Within r²SCAN, the InGaAs$_{2}$(001)–Mo interface is found to have an interface energy per unit area of 1.19 J m⁻².
Within r²SCAN, the GaSb(001)–Pt interface is found to have an interface energy per unit area of -1.38 J m⁻².
Within r²SCAN, PdCoO2 on InGaP2(001) is found to have an interface energy per unit area of -1.65 J m⁻².
Within r²SCAN, the GaP(001)–K interface is found to have an interface energy per unit area of 0.0165 J m⁻².